Calculated properties

With HSE06 ΔSCF on r2SCAN+rVV10 geometries, we obtain for a surface Zn atom (bonded to 3 F and O, and to Cl of the adsorbate; 1.4 Å below the adsorbate-free surface's top heavy atom) beside reacted AlCl3 (split into AlCl2 (on F and O) and Cl (on Zn)) on fluorinated wurtzite ZnO(10-10), with 11.9 F per nm² (coverage 0.75 per nm²) (remark: its lab check passed, but had no case like this; the surface is metastable, as it has a lower form; other products may be lower) a Zn 2p3/2 chemical shift referenced to the substrate's own Zn 2p3/2 line of 0.74 eV.